Computed values

## Th2CI3 [C2/m], (20-1) surface
r2SCAN+D4 results
work function Φ: 3.48 eV

## delta-NbNi3(001) slab, treated as non-magnetic
r2SCAN results
work function Φ: 4.84 eV

## cubic Fe1 Ti1(211) slab [Pm-3m], treated as non-magnetic
r2SCAN results
work function Φ: 3.53 eV

## 1T-ZrTe2 [P-3m1], (0001) surface
r2SCAN results
work function Φ: 5.02 eV

## monoclinic Cs1 Ga1 P1(100) slab [C2/m]
r2SCAN+rVV10 results
work function Φ: 1.78 eV

## hexagonal Al3 Re1 Th2(11-20) slab [P6_3/mmc]
r2SCAN+rVV10 results
work function Φ: 3.58 eV

## cubic Ca1 Pt3(221) slab [Pm-3m]
r2SCAN results
work function Φ: 3.78 eV

## tetragonal Ho1 Rh2 Sn1(112) slab [I4/mmm]
r2SCAN results
work function Φ: 3.79 eV

## orthorhombic O1 Pt1 Y3(001) slab [Cmcm]
r2SCAN+rVV10 results
work function Φ: 2.94 eV

## orthorhombic Ga4 La3 Zn4(103) slab [Immm]
r2SCAN results
work function Φ: 3.10 eV

## FeCo4Ni4 [I4/mmm], (110) surface
r2SCAN results
work function Φ: 4.49 eV

## orthorhombic Al1 Hf2 Nb1(221) slab [Cmcm]
r2SCAN results
work function Φ: 4.22 eV